First-principles data

According to DFT (r2SCAN), the (10-11) surface of FeRh4Si2 (space group R-3m) (ending in Rh over Si, Rh and Fe) has an outward relaxation of surface Rh atoms relative to the slab center of -0.06 Å.

At the DFT (r2SCAN) level, the (001) orthorhombic calcium hafnium sulfide surface (space group No. 62) (top layer 2 S, then S) shows an outward relaxation of surface S atoms relative to the slab center of -0.03 Å.

According to DFT (r2SCAN), the (102) surface of Rb2In3 (space group I4/mmm) (ending in RbIn2 over Rb2In2) has an outward relaxation of surface Rb atoms relative to the slab center of 0.00 Å.

According to DFT (r2SCAN), the (121) olivine-type Mg2SiSe4 surface (top layer Se, then 2 Se) has an outward relaxation of surface Se atoms relative to the slab center of -0.15 Å.

According to DFT (r2SCAN), the (001) tetragonal ErZrSb surface (space group No. 139) (top layer Er, then Sb) has an outward relaxation of surface Er atoms relative to the slab center of -0.22 Å.

According to DFT (r2SCAN), the (10-11) hexagonal MnPd5 surface (space group No. 189) (top layer a half layer of Mn, then Pd) has an outward relaxation of surface Mn atoms relative to the slab center of -0.25 Å.

According to DFT (r2SCAN), the (10-11) hexagonal Y10IrAl3 surface (space group No. 194) (top layer a half layer of Y, then Y and 2 Al) has an outward relaxation of surface Y atoms relative to the slab center of 0.11 Å.

According to r²SCAN+rVV10, the (0001) rhombohedral Ba8Pt3P surface (space group No. 166) (top layer 4 Ba, then Pt3P) has an outward relaxation of surface Ba atoms relative to the slab center of 0.00 Å.

At the DFT (r2SCAN) level, the (0001) surface of BaSb2O6 (space group P-31m) (ending in half a plane of Ba over 3 O) shows an outward relaxation of surface Ba atoms relative to the slab center of -0.46 Å.

According to DFT (r2SCAN), the (001) tetragonal Sr2Cu2CoO2Se2 surface (space group No. 139) (top layer a half layer of Cu, then Se) has an outward relaxation of surface Cu atoms relative to the slab center of -0.57 Å.

At the DFT (r2SCAN) level, the (100) cubic PtAsP surface (space group No. 198) (top layer AsP, then Pt) shows an outward relaxation of surface P atoms relative to the slab center of -0.14 Å and an outward relaxation of surface As atoms relative to the slab center of -0.01 Å.

At the DFT (r2SCAN) level, the (11-20) surface of Y2(CN2)3 (space group R-3c) (ending in CN2 (out of CN4) over 2 N (out of CN4) and 2 C) shows an outward relaxation of surface N atoms relative to the slab center of -0.09 Å and an outward relaxation of surface C atoms relative to the slab center of -0.09 Å.

At the DFT (r2SCAN) level, the (20-1) monoclinic CoCr2Se4 surface (space group No. 12) (top layer Se, then Cr) shows an outward relaxation of surface Se atoms relative to the slab center of 0.02 Å.

According to DFT (r2SCAN), the (100) marcasite-type cobalt diarsenide surface (top layer As, then Co) has an outward relaxation of surface As atoms relative to the slab center of 0.01 Å.

According to DFT (r2SCAN), the (10-11) hexagonal lanthanum trifluoride surface (space group No. 194) (top layer F, then 2 F) has an outward relaxation of surface F atoms relative to the slab center of -0.27 Å.

According to DFT (r2SCAN), the (110) orthorhombic YRh3Si2 surface (space group No. 74) (top layer a half layer of Rh, then Si) has an outward relaxation of surface Rh atoms relative to the slab center of -0.28 Å.

According to DFT (r2SCAN), the (110) cubic PrAu2In surface (space group No. 225) (top layer PrAu2In, then PrAu2In) has an outward relaxation of surface Pr atoms relative to the slab center of 0.10 Å, an outward relaxation of surface Au atoms relative to the slab center of -0.08 Å and an outward relaxation of surface In atoms relative to the slab center of -0.01 Å.

According to DFT (r2SCAN), the (001) triclinic Li6Nb2O7 surface (space group No. 2) (top layer Li, then O) (remark: The ionisation energy lies outside the usual range, so it may be wrong) has an outward relaxation of surface Li atoms relative to the slab center of -0.21 Å.

According to DFT (r2SCAN), the (111) Heusler Fe2TiSn surface (space group No. 225) (top layer a half layer of Sn, then Fe) has an outward relaxation of surface Sn atoms relative to the slab center of -0.01 Å.

At the DFT (r2SCAN) level, the (01-12) rhombohedral Zr5In2C3 surface (space group No. 166) (top layer In, then Zr, Zr, C and ZrC) shows an outward relaxation of surface In atoms relative to the slab center of -0.19 Å.

At the r²SCAN+rVV10 level, the (10-1) monoclinic Ba4Pt surface (space group No. 10) (top layer Ba, then Ba) shows an outward relaxation of surface Ba atoms relative to the slab center of 0.08 Å.

According to DFT (r2SCAN), the (100) orthorhombic La3Au4Ge4 surface (space group No. 71) (top layer La3Au4Ge4, then La3Au4Ge4) has an outward relaxation of surface Au atoms relative to the slab center of -0.16 Å and an outward relaxation of surface Ge atoms relative to the slab center of 0.08 Å.

At the DFT (r2SCAN) level, the (110) tetragonal BaCu9Ge4 surface (space group No. 140) (top layer a half layer of Ba, then CuGe) shows an outward relaxation of surface Ba atoms relative to the slab center of 0.04 Å.

At the DFT (r2SCAN) level, the (011) surface of Sc4ZrN5 (space group Immm) (ending in half a plane of N over Sc, N, Sc, N and Zr) shows an outward relaxation of surface N atoms relative to the slab center of -0.14 Å.

According to r²SCAN+rVV10, the (10-2) surface of C14H20CuN4O12Zn (space group P-1) (ending in half a plane of H4O2 over HO) has an outward relaxation of surface H atoms relative to the slab center of -0.08 Å and an outward relaxation of surface O atoms relative to the slab center of -0.06 Å.

According to DFT (r2SCAN), the (10-10) Ti2ZnN MAX phase surface (top layer a half layer of N, then Ti2Zn) has an outward relaxation of surface N atoms relative to the slab center of -0.17 Å.

At the DFT (r2SCAN) level, the (001) tetragonal Ti2Ni2Ir2ZnAl surface (space group No. 115) (top layer a half layer of TiZn, then NiIr) shows an outward relaxation of surface Ti atoms relative to the slab center of -0.41 Å and an outward relaxation of surface Zn atoms relative to the slab center of -0.26 Å.

At the DFT (r2SCAN) level, the (010) monoclinic barium superoxide surface (space group No. 14) (top layer O, then O and Ba) shows an outward relaxation of surface O atoms relative to the slab center of 0.03 Å.

At the DFT (r2SCAN) level, the (001) monoclinic La2Si3O9 surface (space group No. 12) (top layer a half layer of O, then 2 O and Si) shows an outward relaxation of surface O atoms relative to the slab center of -0.38 Å.

At the DFT (r2SCAN) level, the (001) tetragonal Ca5Zn2In surface (space group No. 140) (top layer a half layer of In, then 2 Ca) shows an outward relaxation of surface In atoms relative to the slab center of -0.60 Å.

At the r²SCAN+rVV10 level, the (010) surface of InAl2As3 (space group Cc) (ending in InAlAs2 over As) shows an outward relaxation of surface As atoms relative to the slab center of 0.24 Å, an outward relaxation of surface In atoms relative to the slab center of -0.44 Å and an outward relaxation of surface Al atoms relative to the slab center of -0.52 Å.

At the DFT (r2SCAN) level, the (110) orthorhombic Sc5Ge2Te2 surface (space group No. 64) (top layer a half layer of Sc, then Sc and Ge) shows an outward relaxation of surface Sc atoms relative to the slab center of -0.18 Å.